Simulation summary

The (100) face of magnesium cadmium sulfide MgCd2S3 [Cmc21] (18.4 Å thick) was studied in HSEsol+SOC, where its electron affinity equals 3.99 eV. Within hybrid DFT (HSE06), a neutral Pd antisite on the Ga site (next to 3 Ga and 2 Pd) in Ba-Pd-Ga compound BaPdGa6 [P4/mmm] (simulation box of 32 atoms) is found to have a density of states within about 0.4 eV of the Fermi level of 0.303 states/eV per atom. Within DFT (PBEsol), Na3Ba3AsSb2 [P-62m] (remark: without LO-TO splitting) is found to have a highest zone-center phonon of 178 cm⁻¹. A neutral Cu antisite on the P site in strontium copper phosphide SrCuP [P-6m2] (24-atom supercell, elemental reference states) was studied in PET-OMAD-S (machine-learned potential), where its formation energy equals 3.04 eV. Within DFT-LDA, the (10-10) face of W-Pt compound WPt3 [P63/mmc] (9.5 Å thick) (remark: doubtful: it includes the strain energy of another functional's geometry) is found to have a surface energy of 2.48 J/m². Within hybrid DFT (HSE06), As substituting for P (next to 3 Al and 1 Ga) in Ga2AlPSb2 [P1] (1 in 6) (remark: doubtful: it includes the strain energy of another functional's geometry) is found to have a substitution energy of -0.06 eV. The (110) face of V-Mo-Mn compound V5MoMn4 [P4/mmm] (8.1 Å thick) was studied in AM05, where its work function equals 4.35 eV. the barium platinum germanide BaPtGe3 [I4mm] was studied in DFT (r2SCAN), where its formation energy equals -0.68 eV per atom. Within HISS, Nb substituting for Se in Gd5Se2O10Br3 [C2/m] (1 in 4) is found to have a theoretical gap between filled and empty levels of 3.212 eV, a net spin moment of the cell of 69 μB and a largest spin moment on one atom of 6.936 μB. Within vdW-DF3-opt1, K2CuIrH6 [P-3m1] is found to have an electron effective mass of 0.71 electron masses. Within r2SCAN+D3(BJ), the indium lead telluride InPbTe [C2/m] is found to have a volume of 37.8 Å³ per atom. A neutral missing In atom in Rh-Pd-Cu-In compound RhPdCuIn [F-43m] (simulation box of 32 atoms) was studied in DFT (r2SCAN), where its density of states within about 0.4 eV of the Fermi level equals 0.671 states/eV per atom. Within PBEsol+SOC, a Ce-on-Y substitution (site 3 of 4) in barium yttrium oxide Ba3Y4O9 [R3] (site fraction 1/8) is found to have a net spin moment of the cell of 0.986 μB, a largest spin moment on one atom of 0.648 μB and a largest orbital moment on one atom, in size of 0.460 μB. a (010)-oriented CdHg2SeTe2 surface [Cmc21] (3.9 Å thick) was studied in DFT (r2SCAN), where its surface energy equals 0.17 J/m². The (110) face of iron germanide Fe4Ge [I4/m] (4.4 Å thick) was studied in hybrid DFT (HSE06), where its density of states within about 0.2 eV of the Fermi level equals 0.342 states/eV per atom, its spin polarisation near the Fermi level equals -43.74 % and its largest spin moment on one atom equals 3.221 μB. Within BLYP, the (110) face of Sc-Hf-Cu compound ScHfCu [I4mm] (4.4 Å thick) is found to have a theoretical band gap of 0.00 eV. Within DFT (PBEsol), an Au-on-Mo substitution in monoclinic ZnMoO4 (site fraction 1/4) is found to have a substitution energy of 9.88 eV. the scandium bismuth selenide Sc2BiSe [R-3m] was studied in DFT (r2SCAN), where its lattice constant a equals 4.027 Å, its lattice constant c equals 20.12 Å, its density equals 6.661 g/cm³, its mean distance to the nearest neighbour equals 2.823 Å and its shortest distance between two atoms equals 2.775 Å. Cu5Au3In [Imm2] was studied in PET-MAD-S 1.6 (machine-learned potential), where its formation energy equals -0.02 eV per atom. Within hybrid DFT (HSE06), the (110) face of strontium calcium silicide SrCaSi [F-43m] (10.4 Å thick) is found to have a surface energy of 0.65 J/m². Within rev-vdW-DF2, a nanosheet of AsSeCl [P3m1] (2 monolayers) is found to have a cleavage energy of 0.38 J/m². Within MACE-MPA-0 (machine-learned potential), the cesium rubidium rhodium oxide Cs2Rb2RhO4 [Cm] is found to have a shear modulus (Hill average) of 10.50 GPa, a Young's modulus (Hill average) of 27.46 GPa, a highest zone-centre vibration of the computed cell of 610.2 cm⁻¹, an energy of mixing from Cs4RhO4 and Rb4RhO4 in the C2/m structure of 6.010 meV/atom, a Poisson's ratio (Hill average) of 0.308 and a longitudinal speed of sound in a polycrystal of 2.866 km/s. Within DFT (r2SCAN), a F-on-B substitution (site 2 of 6) in sodium boride Na3B20 [P2/m] (site fraction 1/40) is found to have a density of states within about 0.4 eV of the Fermi level of 0.080 states/eV per atom. A Te-on-Se substitution in thallium mercury tin selenide Tl2HgSnSe4 [I-42m] (25% Te doping) was studied in hybrid DFT (HSE06), where its lattice constant a equals 8.335 Å, its lattice constant c equals 7.068 Å, its mean distance from the doped site to its 2 nearest neighbours equals 2.809 Å and its change in volume per atom equals 4.535 %. MgHgZn2Te2Se2 [C2] was studied in DFT (PBEsol), where its electron effective mass equals 0.08 electron masses. Within DFT-LDA, the Co-Ni-Ag compound Co4NiAg3 [Cmmm] is found to have a density of states within about 0.4 eV of the Fermi level of 1.268 states/eV per atom, a spin polarisation near the Fermi level of -74.34 %, a largest spin moment on one atom of 1.662 μB, a magnetocrystalline anisotropy (positive for an easy axis) of -0.055 meV/atom, a magnetocrystalline anisotropy per volume (positive for an easy axis) of -0.718 MJ/m³ and an orbital moment of the most magnetic element of 0.113 μB. Mg2Cd3SSe4 [Cm] was studied in hybrid DFT (HSE06), where its median energy of the optical transitions equals 6.512 eV. Within HISS, a (100)-oriented Nb3MoCN2 surface [Immm] (6.5 Å thick) is found to have a work function of 3.25 eV. An Al-on-Ga substitution (site 2 of 6) in Ga3P2As [P3m1] (site fraction 1/24) was studied in DFT (PBEsol), where its theoretical widest gap near the Fermi level equals 0.874 eV and its theoretical gap between filled and empty levels equals 0.874 eV. GaSiTe4 [I-4] was studied in DFT (PBEsol), where its density of states within about 0.4 eV of the Fermi level equals 0.529 states/eV per atom. Within HISS, a neutral missing Ti atom in copper titanium zirconium sulfide CuTiZrS4 [Imma] (simulation box of 28 atoms) (remark: doubtful: the average over energy may be far from the value at the Fermi level itself, and can even change the other way) is found to have a density of states within about 0.4 eV of the Fermi level of 0.018 states/eV per atom. Within DFT (r2SCAN), the zirconium tungsten germanide Zr2WGe2 [P4/mbm] is found to have a volume of 17.8 Å³ per atom.